Simulation summary

When trisilylamine adsorbed on amorphous HfO2 with 6.7 OH per nm² (molecular adsorption, coverage 0.84 nm⁻²) is calculated with r2SCAN+rVV10 (remark: one small patch, and a learned potential made the glass), the Bader net charge on the adsorbed molecule or its fragments is 0.01 e and the adsorbate-induced shift of the vacuum level is 0.02 eV. When CCHCHCHCC/Rh(111) is calculated with rev-vdW-DF2, the net adsorbate charge (Bader partitioning of the electron density) is -0.59 e, the Δφ on adsorption at 1.01 nm² per adsorbate is -0.75 eV and the top harmonic vibrational frequency of the adsorbed species is 3091 cm-1. When HNMe2 adsorbed on bare MgO(100) (coverage 0.71 per nm², intact) is calculated with r2SCAN+rVV10, the Bader net charge on the adsorbed molecule or its fragments is -0.03 e and the adsorbate-induced shift of the vacuum level is -0.41 eV. We ran r2SCAN+rVV10 on ethanethiol adsorbed on clean TiN(100) (molecular adsorption, coverage 0.86 nm⁻²) and found that its Bader net charge on the adsorbed molecule or its fragments is -0.02 e and its adsorption-induced work function change is -0.43 eV.